DFT results

crystal & case & method & remark & result \\
\hline
amorphous SiO2 with a surface OH density of 4.1 nm⁻² & etch step (*O)2Si(OH)2 + HCOOH(g) → (*O)Si(OCHO)(OH)2 + *OH (HCOOH breaking the Si-O back bond; once the site has reacted with 1 H2O), scission of the 1.63 Å bond at the Si with starting Si-O bonds of 1.61, 1.63, 1.63 and 1.63 Å, in-plane cell area 1.45 nm² & transition-state theory on rev-vdW-DF2//r2SCAN+rVV10 & r2SCAN+rVV10 missed its lab check on barriers; one patch of a glass that a learned potential made; one site of one small amorphous model; the surface is metastable, as it has a lower form & log base 10 of the number of barrier crossings per second per open site from the gas at 250 °C and 1 Torr -4.8; log base 10 of the number of barrier crossings per second per open site from the gas at 600 °C and 1 Torr -2.5; log10 k (k in s⁻¹, reaction from the adsorbed state, 25 °C) -9.8; log10 k (k in s⁻¹, reaction from the adsorbed state, 250 °C) -0.4; log10 k (k in s⁻¹, reaction from the adsorbed state, 600 °C) 4.7 \\
loss of one O atom from adsorbed CHCHO to the Ru(0001) surface, leaving C2H2* and O* & - & rev-vdW-DF2 & - & C–O distance in the transition state, breaking bond 1.81 Å; abs(ν_imag) at the TS, rigid slab 523 cm-1; net Bader charge of the adsorbate at the transition state -1.09 e; zero-point vibrational energy correction to the forward reaction barrier -0.11 eV \\